Computed values

Task: estimate the ωB97M-V/SMD//B3LYP-D4 with no outer waters result for the monoanion [ReO4]⁻ in water solution (tetrahedral geometry, singlet state).
Answer: Wiberg bond order between Re and the oxo ligand 1.38